Calculated properties

crystal, symmetry, case, functional, remark, bulk resistivity at room temperature [uOhm cm], experiment
Sc2TeS, "P63/mmc, no. 194", "under biaxial strain of -3.6% in the (0001) plane, other dimensions fixed", GGA-PBEsol, -, 17.4, -
HfMgB4, "P6/mmm, no. 191", 2/2 superlattice, r2SCAN meta-GGA, -, 8.8, -
Sr2Rh3Zn, "R-3m, no. 166", in the La2Rh3Zn lattice, r2SCAN meta-GGA, -, 48.7, -
YSc2Ni3, "P4/mmm, no. 123", in the YSc2Pd3 lattice, GGA-PBEsol, -, 21.1, -
Zr4SnPN2, "P-6m2, no. 187", -, r2SCAN meta-GGA, -, 24.5, -
PtGeSi, "P4/nmm, no. 129", -, r2SCAN meta-GGA, -, 20.7, -
MgZrZn2, Fm-3m, -, GGA-PBEsol, -, 14.9, -
SrScPt2Zn, "I-4m2, no. 119", -, r2SCAN meta-GGA, -, 19.1, -
CdTiTa, "P4/nmm, no. 129", -, GGA-PBEsol, -, 31.4, -
BaCaZn, "P4/nmm, no. 129", -, GGA-PBEsol, -, 46.8, -
ZrPd5Ga, P4/mmm, -, r2SCAN meta-GGA, -, 6.4, -
Ti3Cu4Si2, "P-62m, no. 189", in the Ti3Cu4Ge2 lattice, GGA-PBEsol, doubtful, 79.8, -
Ge3C, "R3m, no. 160", [11-20] axis strained uniaxially by -0.75%, GGA-PBEsol, -, 57.1, -
SrCuIn2Ge, "I4mm, no. 107", in the SrAuIn2Ge lattice, r2SCAN meta-GGA, -, 15.1, -
WNb, "R3, no. 146", -, GGA-PBEsol, -, 65.7, -
SrPt2As2, I4/mmm, -, GGA-PBEsol, -, 25.4, -
MgLa3Y2, P4/mmm, -, GGA-PBEsol, -, 79.8, -
AlB2-type zirconium boride, "P6/mmm, no. 191", +3% [0001]/[1-100] shear strain, GGA-PBEsol, -, 4.9, unstrained ZrB2 (P6/mmm): resistivity 9 μΩ cm
SrCuZn2Sn, "Imm2, no. 44", -, GGA-PBEsol, -, 18.5, -
MgAlB4, Immm, -, GGA-PBEsol, -, 4.0, -
Hf3Ta2NbC6, "P-3m1, no. 164", in the Ti3Ta2NbC6 lattice, GGA-PBEsol, -, 11.2, -
TaTiZnGa, "I-4m2, no. 119", -, GGA-PBEsol, -, 21.2, -
Ti3W5, "I-4m2, no. 119", -, GGA-PBEsol, -, 20.0, -
Pt7Ga, "Fm-3m, no. 225", in the Rh7Ga lattice, r2SCAN meta-GGA, -, 12.9, -